{"formula": "Sn₂Ca₃O₇", "sg": "#63", "xc": "HSE06", "theoretical VBM–CBM gap [eV]": 4.23}
{"formula": "SnAlGa", "sg": "#11", "xc": "r2SCAN", "Vzz at the Ga nucleus [×10²¹ V/m²]": 2.64, "asymmetry parameter of the electric field gradient at Ga": 0.45, "abs(CQ) for Ga [MHz]": 10.9, "max. NQR freq. (Ga) [MHz]": 5.64, "Vzz at the Al nucleus [×10²¹ V/m²]": -0.23, "asymmetry parameter of the electric field gradient at Al": 0.06}
{"formula": "AlFe₄Ti₃", "sg": "#123", "xc": "r2SCAN", "Ti 3d PDOS per atom integrated over occupied states": 2.9, "occupied Ti 3d band center relative to the Fermi level [eV]": -1.96, "Fe 3d PDOS per atom integrated over occupied states": 7.0, "occupied Fe 3d band center relative to the Fermi level [eV]": -1.43, "Al 3p PDOS per atom integrated over occupied states": 2.4, "occupied Al 3p band center relative to the Fermi level [eV]": -3.35}
{"formula": "PuNiF₆", "sg": "#148", "xc": "r²SCAN+U", "E_VBM − E_VBM(opposite spin) [eV]": 0.61, "opposite-spin conduction band edge above the CBM [eV]": 0.93}
{"formula": "PtRhFe₆", "sg": "#123", "xc": "r2SCAN", "imaginary part of the interband dielectric function at 3 eV": 16, "imaginary part of the interband dielectric function at 5 eV": 6.5}
{"formula": "AuAg₂F₆", "sg": "#15", "xc": "r2SCAN", "ρ [g/cc]": 6.15}
{"formula": "PbAgLiBr₄", "sg": "#74", "xc": "r²SCAN+rVV10", "Vzz at the Li nucleus [×10²¹ V/m²]": 0.039, "asymmetry parameter of the electric field gradient at Li": 0.07, "abs(CQ) for Li [MHz]": 0.038, "max. NQR freq. (Li) [MHz]": 0.019, "Vzz at the Ag nucleus [×10²¹ V/m²]": -6.23, "asymmetry parameter of the electric field gradient at Ag": 0.54}
{"formula": "AgRhLa₂", "sg": "#166", "xc": "r2SCAN", "CIELAB lightness": 76, "colour parameter a*": 3, "colour coordinate b*": 3, "metric chroma C*ab": 5}
{"formula": "V₂CdCeO₈", "sg": "#119", "xc": "r2SCAN", "Vzz at the Ce nucleus [×10²¹ V/m²]": 6.74, "asymmetry parameter of the electric field gradient at Ce": 0.00, "Vzz at the Cd nucleus [×10²¹ V/m²]": 5.69, "asymmetry parameter of the electric field gradient at Cd": 0.00}
{"formula": "Ac2HfO2N2", "sg": "I4/mmm", "xc": "r²SCAN shifted to the HSE06 gap", "long-wavelength refractive index": 2.40, "high-frequency dielectric constant": 5.78, "index of refraction at 589 nm": 2.58, "birefringence in the long-wavelength limit": 0.112, "optical birefringence at 589 nm": 0.250, "direct absorption onset at α = 1 μm⁻¹ [eV]": 2.34}
{"formula": "ZrYSr₂As₄", "sg": "#10", "xc": "r²SCAN+rVV10", "bulk modulus [GPa]": 67}
{"formula": "Tl3Fe2PaO6", "sg": "P-3m1", "xc": "r²SCAN+U", "ΔHf [eV per atom]": -1.84}